First-principles data

Compound  Symmetry  Functional  Result
intermetallic Zr5Co4  #12  DFT-r2SCAN  C44 19.8 GPa; C55 34.7 GPa; C66 43.9 GPa; C15 -4.1 GPa; C25 1.7 GPa; C35 -14.4 GPa
CdPoI6  #12  r2SCAN+rVV10  V_zz(Cd) -0.178 ×10²¹ V/m²; Cd quadrupolar asymmetry parameter η_Q 0.77; V_zz(Po) 3.47 ×10²¹ V/m²; Po quadrupolar asymmetry parameter η_Q 0.01
Co3TeO8  #13  r2SCAN+U+rVV10  ΔH_f -1.00 eV per atom
pentlandite nonacobalt octasulfide  -  DFT-r2SCAN  bulk modulus B_0 116 GPa
yttrium silver telluride (Y2AgTe)  #63  r2SCAN+rVV10  density of states at the Fermi level with spin-orbit coupling 0.57 per eV per atom
yttrium nickel iridium silicide (YNiIr2Si2)  #74  DFT-r2SCAN  calculated energy gap including spin-orbit interaction 0.00 eV
intermetallic Ca2Pd4Ga3Sn  #115  DFT-r2SCAN  avg. Bader charge (Ca) 1.46 e; avg. Bader charge (Pd) -0.93 e; avg. Bader charge (Ga) 0.20 e; avg. Bader charge (Sn) 0.21 e
Ca2TaPt4Ge3  P-4m2  DFT-r2SCAN  interband contribution to ε_2 at 0.5 eV 61; interband contribution to ε_2 at 0.75 eV 30; interband contribution to ε_2 at 1 eV 21; interband contribution to ε_2 at 1.25 eV 17; interband contribution to ε_2 at 1.5 eV 17; interband contribution to ε_2 at 2 eV 15